Simulation summary

Task: estimate the DFT-r2SCAN result for amorphous Ge13Se55Te32 (remark: a learned potential made the glass).
Answer: static dielectric constant ε_0 15.5

Task: estimate the DFT-r2SCAN result for amorphous 72.2La2O3–13Sc2O3–14.8ZrO2 (mol%) (remark: a learned potential made the glass).
Answer: static dielectric constant ε_0 26.6